KLaO2 in P4/nmm
functional: DFT (r2SCAN)
optical dielectric constant: 2.95

molybdomenite (PbSeO3)
functional: hybrid DFT (HSE06)
optical dielectric constant: 3.99
lowest zone-centre optical mode frequency: 49 cm-1
highest phonon frequency at Γ with the non-analytical term correction: 850 cm-1